Compound & Symmetry & Case & Method & Result \\
\hline
aluminum phosphide (AlP) & P4$_2$/mnm & +3% biaxial strain in the (100) plane & r2SCAN+D3(BJ)-ATM & E$_{strain}$ 16.56 meV per atom; average in-plane stress (σ$_{xx}$ + σ$_{yy}$)/2 (tensile > 0) 4.388 GPa \\
montroydite (HgO) & - & +2% biaxial strain in the (001) plane & rVV10 & E$_{strain}$ 3.484 meV per atom; average in-plane stress (σ$_{xx}$ + σ$_{yy}$)/2 (tensile > 0) 1.640 GPa \\
lutetium copper oxide (LuCuO$_2$) & R$\bar{3}$m & +2% biaxial strain in the (10-10) plane & r2SCAN+D3(BJ)-ATM & E$_{strain}$ 10.24 meV per atom; average in-plane stress (σ$_{xx}$ + σ$_{yy}$)/2 (tensile > 0) 5.583 GPa \\
SnTaNbO6 & Cm & +1% biaxial strain in the (001) plane, other dimensions held & r2SCAN & E$_{strain}$ 2.198 meV per atom; average in-plane stress (σ$_{xx}$ + σ$_{yy}$)/2 (tensile > 0) 2.358 GPa \\
Mg5ZnO6 & R32 & +0.5% biaxial strain in the (0001) plane & PET-OMat-S (machine-learned potential) & E$_{strain}$ 0.402 meV per atom; average in-plane stress (σ$_{xx}$ + σ$_{yy}$)/2 (tensile > 0) 1.115 GPa \\
intermetallic LaRh$_2$Zn$_3$ & P6/mmm & +1% uniaxial strain along [1-100] & PET-MAD-S 1.6 (machine-learned potential) & E$_{strain}$ 0.308 meV per atom; uniaxial stress (tension positive) 0.566 GPa \\
Cd$_2$Mg$_3$S$_2$Te$_3$ & R3m & -1% biaxial strain in the (0001) plane & rSCAN & E$_{strain}$ 1.648 meV per atom; average in-plane stress (σ$_{xx}$ + σ$_{yy}$)/2 (tensile > 0) -0.811 GPa \\
Pb4SnS3Se2 & Imm2 & -3% biaxial strain in the (100) plane, other dimensions held & r2SCAN & E$_{strain}$ 21.42 meV per atom; average in-plane stress (σ$_{xx}$ + σ$_{yy}$)/2 (tensile > 0) -4.490 GPa \\
yttrium niobium selenide (YNbSe$_4$) & C2/c & +1% biaxial strain in the (010) plane & PET-MAD-S 1.6 (machine-learned potential) & E$_{strain}$ 1.836 meV per atom; average in-plane stress (σ$_{xx}$ + σ$_{yy}$)/2 (tensile > 0) 1.189 GPa \\
Mg$_2$SiO$_4$ & P$\bar{3}$m1 & +2.4% uniaxial strain along [1-100] & SevenNet-l3i5 (machine-learned potential) & E$_{strain}$ 2.105 meV per atom; uniaxial stress (tension positive) 2.494 GPa \\
cubic CdS & F$\bar{4}$3m & +1.5% shear strain between [110] and [001] & PET-OMat-S (machine-learned potential) & E$_{strain}$ 0.494 meV per atom; shear stress component 0.398 GPa \\
sphalerite-type CdTe & - & +3.38% shear strain between [001] and [110] & PBEsol & E$_{strain}$ 2.416 meV per atom; shear stress component 0.670 GPa \\